First-principles data

## the reaction CHCCHCCH* + O* → CHCCHCC* + OH* on Ir(100)
rev-vdW-DF2 results
remark: this method missed its lab check
activation barrier from the separately adsorbed reactants: 0.89 eV